| Crystal | System | Theory | Remark | ¹⁷O quadrupole coupling constant (C_Q) [MHz] | η (EFG) |
|---|---|---|---|---|---|
| amorphous InGaZnO$_4$ with a low mass density of 5.53 g cm⁻³ | O atom (bonded to 1 In, 1 Ga and 1 Zn; 3.72 Å from the defect) at an O vacancy holding one H (charge +1; as H on metal; the missing O was bonded to 2 In and 1 Zn; nearest metals In at 1.9 Å, In at 2.0 Å, In at 3.2 Å, Zn at 3.4 Å and In at 3.4 Å) | r2SCAN | such values missed their lab check; a learned potential made the glass; includes a lasting rearrangement of the glass | 3.37 | 0.62 |
| a-In–Ga–Zn–O with cation ratio In:Ga:Zn = 4:1:1 | O atom (bonded to 4 In; 3.56 Å from the defect) at an O vacancy holding one H (charge -1; as H on metal; the missing O was bonded to 3 In and 1 Zn; nearest metals Zn at 1.6 Å, In at 2.1 Å, In at 2.2 Å, In at 3.6 Å and In at 3.7 Å) | r2SCAN | such values missed their lab check; a learned potential made the glass; it may ionize in a larger cell; metals trap two of the electrons, and in HSE06 such forms are almost never as stable as charge +1; includes a lasting rearrangement of the glass; the sign means little, as η is near 1 | -1.90 | 0.92 |